DFT results

Compound  Symmetry  Case  Method  Remark  Result
reaction of adsorbed Ti(NH)I$_{4}$ to give adsorbed Ti(HI)NI$_{3}$ on a slab of TiN(100) terminated by N/Ti  -  -  harmonic transition-state theory on r2SCAN+rVV10//rev-vdW-DF2  the same calculation in rev-vdW-DF2 missed its lab check on barriers; a much lower path may exist; only an estimate, as no saddle converged  log10 of the forward rate coefficient in s⁻¹ at 200 °C -31.0; log10 of the forward rate coefficient in s⁻¹ at 300 °C -23.3; log10 of the forward rate coefficient in s⁻¹ at 400 °C -17.8; log10(k$_{rev}$/s⁻¹) at 300 °C -12.9
aluminium  Fm$\bar{3}$m  boron interstitial at an intrinsic-type stacking fault with (111) fault plane  PBEsol on rescaled r2SCAN geometries (VASP)  not checked against measurements  ΔE$_{seg}$, most favourable site in the fault, negative values favouring segregation -0.436 eV
amorphous SiO2 with 4.1 OH per nm²  -  band of the O-H stretch of hydrogen-bonded OH bonded to Si (the 3rd highest in wavenumber of 3 such; one mode per cell) at the reacting site after the step O-H* + SiMe2(NMe2)2 → O-SiMe(NMe2)2* + CH4, 1.5 nm² cell  rev-vdW-DF2  one small patch, and a learned potential made the glass; the product may have lower forms  mean bond length ⟨r⟩ of the stretching bonds 1.033 Å
fragmentation of gaseous HfFCl$_{2}$⁺ to HfCl$_{2}$⁺ and a neutral F atom  -  -  ωB97M-V//ωB97X-D3(BJ)  not checked against measurements  D(0 K) 6.45 eV
the intermediate in the aqueous cleavage of the Ge-O bond of GeH3-OH by HF2⁻  -  3 further explicit waters, etchant at 1 mol/L, associative path; at this point: adduct  B3LYP-D4/C-PCM  -  r(Ge–O_leaving) 2.292 Å; new-bond length d(Ge–F) 1.890 Å; angle between the newly formed bond and the leaving-group bond 179 degrees
AlCl* + H* → Al* + HCl* on the Co(0001) surface  -  -  RPBE//rev-vdW-DF2  this method puts whole depositions too far uphill  reaction energy for separately adsorbed reactants and products 2.50 eV
reaction Mo(CH2CHCH2)Cp(CO)2* → MoCp(CO)2* + CH2CHCH2* on Mo(111)  -  -  harmonic transition-state theory on optB88-vdW//rev-vdW-DF2  the same calculation in rev-vdW-DF2 missed its lab check on barriers  log10 of the forward rate coefficient in s⁻¹ at 200 °C 12.0; log10 of the forward rate coefficient in s⁻¹ at 300 °C 12.5; log10 of the forward rate coefficient in s⁻¹ at 400 °C 12.8; log10 of the reverse rate constant in s⁻¹ at 300 °C, per site at unit coverages -2.0; log10 of the fraction of gas-phase collisions with the surface that lead to reaction at 300 °C 0.0
Hf-alloyed anatase TiO$_{2}$ with 1 Hf on the Ti sublattice per 16 formula units  -  relaxed to zero stress  PBEsol  the same calculation in r2SCAN+rVV10 missed its lab check; these methods wrongly put other TiO2 phases below rutile  energy with the rutile phase taken as zero -62.1 meV per formula unit